First-principles data

stack of monoclinic HfO2(001) between Ti3AlC(001) electrodes, interface 1 by PBEsol (remark: one small model of the interface; the same calculation in HSE06 failed its lab check on electron barriers) => energy separation of the Fermi level above the oxide valence band maximum 3.56 eV
stack of monoclinic HfO2(010) between W(110) electrodes with 5.6 more O per nm², interface 1 by LAK (remark: one small model of the interface; the same calculation in HSE06 failed its lab check on electron barriers) => energy separation of the Fermi level above the oxide valence band maximum 3.62 eV
stack of amorphous HfO2 and amorphous SiO2 between TiN(001) electrodes with 1.7 more O per nm², interface 2 (with the amorphous SiO2) by PBEsol (remark: one small model of the interface; the same calculation in HSE06 failed its lab check on electron barriers) => energy separation of the Fermi level above the oxide valence band maximum 3.10 eV
Pt/a-Al$_{2}$O$_{3}$/Pt metal–insulator–metal (MIM) stack with (111) electrode faces, interface 1 by HSE06 (remark: one small model of the interface; run without spin; this method failed its lab check on electron barriers) => energy separation of the Fermi level above the oxide valence band maximum 2.36 eV